Simulation summary

Task: estimate the SevenNet-l3i5 (machine-learned potential) result for fluorine at the oxygen position (F<sub>O</sub>) (4-fold site) in indium aluminum oxide InAlO<sub>3</sub> in No. 194 (1 in every 18 substituted).
Answer: substitution energy 0.26 eV

Q: What does DFT (PBE) give for chlorine at the tellurium position (Cl<sub>Te</sub>) in Li<sub>5</sub>GaN<sub>2</sub>Te in No. 123 (1 in every 4 substituted) (remark: doubtful: it includes the strain energy of another functional's geometry)?
A: The substitution energy is -1.27 eV.

Task: estimate the DFT (PBE) result for vanadium at the tungsten position (site 2 of 4) in W<sub>4</sub>Se<sub>5</sub>Te<sub>3</sub> in No. 6 (1 in every 8 substituted) (remark: doubtful: it includes the strain energy of another functional's geometry).
Answer: substitution energy -0.47 eV

Task: estimate the PET-OMat-S+D3(BJ) (machine-learned potential) result for phosphorus at the selenium position (P<sub>Se</sub>) in SnSSe in No. 10 (1 in every 8 substituted).
Answer: substitution energy 1.58 eV

Task: estimate the DFT (PBEsol) result for nitrogen at the oxygen position (N<sub>O</sub>) in rutile iridium dioxide (1 in every 16 substituted).
Answer: substitution energy 1.71 eV

Q: What does DFT (PBE) give for phosphorus at the germanium position (P<sub>Ge</sub>) (site 6 of 7) in Ge<sub>7</sub>Sn in No. 156 (1 in every 28 substituted)?
A: The substitution energy is 0.40 eV.

Q: What does SevenNet-0 (machine-learned potential) give for bismuth at the selenium position (Bi<sub>Se</sub>) (next to 3 Ti) in hafnium titanium selenide HfTiSe<sub>4</sub> in No. 164 (1 in every 16 substituted) (remark: doubtful: it includes the strain energy of another functional's geometry)?
A: The substitution energy is 1.65 eV.

Q: What does r2SCAN+rVV10+SOC give for cadmium at the gallium position (Cd<sub>Ga</sub>) in yttrium scandium gallium nitride Y<sub>2</sub>ScGaN<sub>4</sub> in No. 160 (1 in every 4 substituted) (remark: doubtful: it includes the strain energy of another functional's geometry)?
A: The substitution energy is 2.19 eV.

Task: estimate the DFT (PBEsol) result for cadmium at the aluminum position (Cd<sub>Al</sub>) in magnesium aluminum boride MgAlB<sub>4</sub> in No. 71 (1 in every 4 substituted).
Answer: substitution energy 2.16 eV

Q: What does DFT (LDA) give for lithium at the copper position (Li<sub>Cu</sub>) in copper tin oxide CuSn<sub>3</sub>O<sub>4</sub> in No. 99 (1 in every 4 substituted)?
A: The substitution energy is -2.59 eV.

Task: estimate the DFT (PBEsol) result for fluorine at the oxygen position (F<sub>O</sub>) (next to 1 Zr) in Pb<sub>2</sub>ZrTiO<sub>6</sub> (PZT 50/50) in No. 99 (1 in every 18 substituted).
Answer: substitution energy 0.33 eV

Q: What does PET-OMat-S (machine-learned potential) give for nickel at the cobalt position (Ni<sub>Co</sub>) in K-Co-In compound KCo<sub>2</sub>In<sub>9</sub> in No. 191 (1 in every 4 substituted)?
A: The substitution energy is -0.38 eV.

Q: What does DFT (PBE) give for aluminum at the tin position (Al<sub>Sn</sub>) (site 8 of 10) in tin germanide Sn<sub>5</sub>Ge in No. 1 (1 in every 20 substituted) (remark: doubtful: it includes the strain energy of another functional's geometry)?
A: The substitution energy is 0.29 eV.

Task: estimate the DFT (PBE) result for substitutional vanadium in hcp indium in No. 194 (1 in every 36 substituted).
Answer: substitution energy 1.52 eV

Task: estimate the DFT (PBE) result for arsenic at the germanium position (As<sub>Ge</sub>) in B20 RuGe in No. 198 (1 in every 16 substituted) (remark: doubtful: it includes the strain energy of another functional's geometry).
Answer: substitution energy 0.42 eV

Task: estimate the DFT (PBE) result for B substituting for Si in Zn2SiO4 in I-42d (1 in 4).
Answer: substitution energy 3.64 eV